DFT-PBEsol predicts that Nb3Sb (space group Pm-3n) (+1.6% biaxial strain in the (001) plane) has a strain energy of 9.368 meV/atom and a mean biaxial stress (tension positive) of 5.513 GPa.